Simulation summary

Within rVV10, NaNCO (space group Cmcm, No. 63) (on the lattice of AgNCO) is found to have a bulk modulus of 20 GPa.